Simulation summary

| compound | system | method | remark | Ga 2p3/2 binding energy (referenced to the vacuum level of the adsorbate-free surface, calibrated to one measured line) [eV] |
|---|---|---|---|---|
| clean GaAs(110) surface | surface Ga atom (bonded to 3 As, and to O of the adsorbate; 0.5 Å below the adsorbate-free surface's top heavy atom; one of 2 alike) beside intact adsorbed O2, coverage 0.74 × 10¹⁴ cm⁻² | r2SCAN ΔSCF on r2SCAN+rVV10 geometries | its lab check passed, but had no case like this; its calibration, in a metal, may not carry over; a bond of the surface opens | 1122.08 |
| β-phase Ga₂O₃ (010) facet with a hydroxyl layer of 5.8 terminally bound and 5.8 bridge-bonded OH per nm² | surface Ga atom (bonded to 3 O, and to N of the adsorbate; 1.6 Å below the adsorbate-free surface's top heavy atom) beside the adsorbed product of the step OH* + N2H4 → NHNH2* + H2O, coverage 0.73 × 10¹⁴ cm⁻² | r2SCAN ΔSCF on r2SCAN+rVV10 geometries | its lab check passed, but had no case like this; its calibration, in a metal, may not carry over; the product may have lower forms | 1122.38 |